Calculated properties

the reaction (EtCp)* → cyclo[C(CH2CH3)CCHCHCH]* + H* on Ru(10-15) was studied in r2SCAN+rVV10//rev-vdW-DF2 (remark: the same calculation in rev-vdW-DF2 missed its lab check), where its barrier height from the adsorbed reactant to the transition state equals 0.42 eV.